crystal	symmetry	case	functional	remark	result
rutile tin dioxide	No. 136	Sn-site Y, 1×10²⁰ cm⁻³ of defects in the -1 charge state, neglecting phonon-carrier scattering	r²SCAN + T-matrix and Boltzmann transport	this method missed its lab check on dopants that give free carriers; the defect's scattering is probably a little low	mean phonon-defect scattering rate from the force-constant change alone (1.5 THz) 0.73 ns⁻¹; mean phonon-defect scattering rate from the force-constant change alone (2 THz) 20 ns⁻¹; mean phonon-defect scattering rate from the force-constant change alone (3 THz) 37 ns⁻¹; mean phonon-defect scattering rate from the force-constant change alone (4 THz) 36 ns⁻¹; mean phonon-defect scattering rate from the force-constant change alone (6 THz) 53 ns⁻¹; mean phonon-defect scattering rate from the force-constant change alone (8 THz) 59 ns⁻¹
beta-silicon nitride	-	Si-site Mn, q = -2, S = 5/2, without phonon–carrier scattering, n$_{def}$ = 1×10²⁰ cm⁻³	r²SCAN + T-matrix and Boltzmann transport	this method missed its lab check on dopants that give free carriers; the defect's scattering is probably a little low; leaves out scattering by the defect's spin or reorientation; this method makes the pure crystal's conductivity far too high	mean phonon-defect scattering rate from the force-constant change alone (2 THz) 1.3 ns⁻¹; mean phonon-defect scattering rate from the force-constant change alone (3 THz) 18 ns⁻¹; mean phonon-defect scattering rate from the force-constant change alone (4 THz) 35 ns⁻¹; mean phonon-defect scattering rate from the force-constant change alone (6 THz) 250 ns⁻¹; mean phonon-defect scattering rate from the force-constant change alone (8 THz) 190 ns⁻¹; mean phonon-defect scattering rate from the force-constant change alone (12 THz) 140 ns⁻¹
indium arsenide	-	In-site Al, neutral charge state, defect density 1×10²⁰ cm⁻³	PBEsol (partly with r²SCAN force constants) + T-matrix and Boltzmann transport	the same calculation in r2SCAN missed its lab check; the host's gap nearly or wholly closes in this functional	mean phonon-defect scattering rate from the force-constant change alone (0.5 THz) 0.013 ns⁻¹; mean phonon-defect scattering rate from the force-constant change alone (1 THz) 0.61 ns⁻¹; mean phonon-defect scattering rate from the force-constant change alone (1.5 THz) 17 ns⁻¹; mean phonon-defect scattering rate from the force-constant change alone (2 THz) 23 ns⁻¹
diamond (carbon)	-	substitutional Mg, q = +1, S = 3/2, without phonon–carrier scattering, n$_{def}$ = 1×10²⁰ cm⁻³	r²SCAN + T-matrix and Boltzmann transport	this method missed its lab check on dopants that give free carriers; leaves out scattering by the defect's spin or reorientation	mean phonon-defect scattering rate from the force-constant change alone (4 THz) 1.2 ns⁻¹; mean phonon-defect scattering rate from the force-constant change alone (6 THz) 14 ns⁻¹; mean phonon-defect scattering rate from the force-constant change alone (8 THz) 630 ns⁻¹; mean phonon-defect scattering rate from the force-constant change alone (12 THz) 65 ns⁻¹; mean phonon-defect scattering rate from the force-constant change alone (16 THz) 130 ns⁻¹; mean phonon-defect scattering rate from the force-constant change alone (24 THz) 110 ns⁻¹